formula; system; method; remark; specific resistance added to the clean boundary's [fΩ m²]; specific resistance [fΩ m²]; mean electron reflection probability [%]; Landauer conductance per area [×10¹⁵ S/m²]
B-decorated bcc W Σ11(113)[1-10] symmetric tilt GB; interstitial, 3.0 solute atoms/nm²; r2SCAN + Landauer transport; "this method missed its lab check on pure metals' clean boundaries; the functionals differ widely on the added resistance; may not be converged"; 0.11; 1.46; 55.5; 0.3814
Mo at the Σ3(112)[1-10] symmetric tilt GB in fcc Ir; on Ir sites, solute coverage 2.76 atoms/nm²; PBEsol+SOC + Landauer transport; "the same calculation in r2SCAN missed its lab check on pure metals' clean boundaries; the solute hardly binds there; the solute's site lies off the boundary plane; may not be converged"; 0.085; 0.686; 56.6; 0.8246
Mo at the (11-21)[1-100] symmetric tilt grain boundary in hcp Ru; substituting for Ru, 2.39 solute atoms per nm²; LAK + Landauer transport; "the same calculation in r2SCAN missed its lab check on pure metals' clean boundaries; may not be converged"; 0.048; 0.446; 41.2; 0.9235
C54 TiSi2 (113) twin boundary with Zn substituting for Ti; solute loading 1.4 atoms nm⁻², a the shortest axis, c the longest; r2SCAN + Landauer transport; "this method missed its lab check on pure metals' clean boundaries; may not be converged"; 0.22; 1.89; 53.2; 0.2810
cobalt-containing Σ = 3 (111)[1-10] symmetrical tilt (coherent twin) boundary in face-centred cubic Rh; on Rh sites, solute coverage 3.2 atoms/nm²; LDA + Landauer transport; "the same calculation in r2SCAN missed its lab check on pure metals' clean boundaries; what a magnetic solute adds depends strongly on the functional; may not be converged"; 0.0757; 0.153; 25.2; 1.648
Cu at the Σ11 (113)[1-10] STGB of Al (fcc); on Al sites, solute coverage 2.52 atoms/nm²; r2SCAN + Landauer transport; "this method missed its lab check on pure metals' clean boundaries; may not be converged"; 0.048; 0.394; 36.2; 0.9176
symmetric [1-10] tilt boundary Σ19 (116) with Mg solute in its core in body-centred cubic Mo; on Mo sites, solute coverage 3.27 atoms/nm²; LAK + Landauer transport; "the same calculation in r2SCAN missed its lab check on pure metals' clean boundaries; may not be converged"; -0.009; 0.887; 51.4; 0.5797
W substituting for Al at the (112)[1-10] symmetric tilt grain boundary in θ-CuAl2; 1.21 solute atoms per nm²; PBEsol + Landauer transport; "the same calculation in r2SCAN missed its lab check on pure metals' clean boundaries; may include another fault beside the boundary; a lower structure may exist; may not be converged"; 0.3; 0.816; 45.6; 0.5590
W substituting for Ni at the Σ3 (111)[1-10] symmetric tilt grain boundary in CsCl-type NiAl; 1.76 solute atoms per nm²; PBEsol + Landauer transport; "the same calculation in r2SCAN missed its lab check on pure metals' clean boundaries; may not be converged"; 0.372; 1.05; 53.2; 0.5064
Zn at the Σ13 (510)[001] symmetric tilt grain boundary in fcc Cu; substituting for Cu, 1.02 solute atoms per nm²; LAK + Landauer transport; "the same calculation in r2SCAN missed its lab check on pure metals' clean boundaries; may not be converged"; -0.005; 0.111; 11.1; 1.001
Mn replacing Ni at a (011) twin boundary in NiSi (MnP-type); solute coverage 1.51 atoms/nm²; r2SCAN + Landauer transport; "this method missed its lab check on pure metals' clean boundaries; what a magnetic solute adds depends strongly on the functional; the functionals differ on the solute's moment; may not be converged"; 0.12; 1.96; 52.4; 0.2680
CsCl-type RuAl Σ3 (111)[1-10] symmetric tilt boundary with W replacing Ru; solute coverage 1.62 atoms/nm²; r2SCAN + Landauer transport; "this method missed its lab check on pure metals' clean boundaries; may not be converged"; 0.12; 1.62; 69.3; 0.4266